DFT results

Q: What does r2SCAN shifted to the HSE06 gap+SOC give for ordered BiSeI<sub>0.5</sub>Cl<sub>0.5</sub> [P3m1, trigonal]?
A: The refractive index at long wavelengths is 3.22, the electronic permittivity is 10.4, the refractive index at 589 nm is 3.58, the birefringence at long wavelengths is 0.401, the birefringence at 589 nm is 0.312 and the onset of direct absorption at 1 per μm is 0.93 eV.

Q: What does r2SCAN+U shifted to the HSE06 gap give for bismuth zinc manganese oxide (Bi<sub>2</sub>ZnMnO<sub>6</sub>) [R3, rhombohedral]?
A: The refractive index at long wavelengths is 2.56, the electronic permittivity is 6.55, the refractive index at 589 nm is 2.73, the birefringence at long wavelengths is 0.064, the birefringence at 589 nm is 0.088 and the onset of direct absorption at 1 per μm is 2.76 eV.

Task: estimate the r2SCAN+rVV10 shifted to the HSE06 gap result for LaYS3 [Pnma].
Answer: refractive index at long wavelengths 2.43, electronic permittivity 5.89, refractive index at 589 nm 2.56, birefringence at long wavelengths 0.075, birefringence at 589 nm 0.089 and Abbe number 14

Q: What does r2SCAN+rVV10 shifted to the HSE06 gap give for kermesite (antimony oxysulfide)?
A: The refractive index at long wavelengths is 2.85, the electronic permittivity is 8.12, the refractive index at 589 nm is 3.19, the birefringence at long wavelengths is 0.231, the birefringence at 589 nm is 0.266 and the onset of direct absorption at 1 per μm is 2.28 eV.
In experiments on it, the refractive index is 2.75 (kermesite, at 589 nm, anisotropic crystal).

Task: estimate the r2SCAN+rVV10 shifted to the HSE06 gap result for Na2HgGeS4 [I-4].
Answer: refractive index at long wavelengths 2.19, electronic permittivity 4.81, refractive index at 589 nm 2.32, birefringence at long wavelengths 0.067, birefringence at 589 nm 0.055 and Abbe number 12

Q: What does r2SCAN shifted to the HSE06 gap give for Na<sub>2</sub>BrF<sub>8</sub> [C2/m, monoclinic]?
A: The refractive index at long wavelengths is 1.64, the electronic permittivity is 2.69, the refractive index at 589 nm is 1.68, the birefringence at long wavelengths is 0.170, the birefringence at 589 nm is 0.207 and the Abbe number is 20.

Task: estimate the r2SCAN+rVV10 shifted to the HSE06 gap result for strontium bismuth gallium sulfide (SrBiGaS<sub>4</sub>) [P2<sub>1</sub>/m, monoclinic].
Answer: refractive index at long wavelengths 2.66, electronic permittivity 7.06, refractive index at 589 nm 2.91, birefringence at long wavelengths 0.144, birefringence at 589 nm 0.107 and onset of direct absorption at 1 per μm 2.62 eV

Task: estimate the r2SCAN+rVV10 shifted to the HSE06 gap result for Ga<sub>3</sub>AsTe<sub>2</sub>Se [Cm, monoclinic].
Answer: refractive index at long wavelengths 3.02, electronic permittivity 9.13, refractive index at 589 nm 3.52, birefringence at long wavelengths 0.048, birefringence at 589 nm 0.045 and onset of direct absorption at 1 per μm 1.78 eV